First-principles data

1. Cl1 H1 I1 K1 (Pm, #6), neutral H vacancy (V_H), 32-atom simulation cell: LDA total spin magnetic moment of the cell 1 μB, largest local magnetic moment (spin contribution) 0.515 μB
2. Cd1 O4 Si1 Zn1 (Cm, #8), neutral Cd vacancy (V_Cd) (6-fold site), 28-atom simulation cell: r²SCAN (remark: doubtful) total spin magnetic moment of the cell 2 μB
3. Cu2HgSiS2Se2 (C2), V substituting for Si, 1 in 4: r2SCAN+D3(BJ)-ATM total spin magnetic moment of the cell 1 μB, largest local magnetic moment (spin contribution) 1.226 μB
4. epsilon-FeSi, Ni-for-Fe substitution (Ni_Fe), 1 in every 16 substituted: PBEsol total spin magnetic moment of the cell 1.998 μB, largest local magnetic moment (spin contribution) 0.316 μB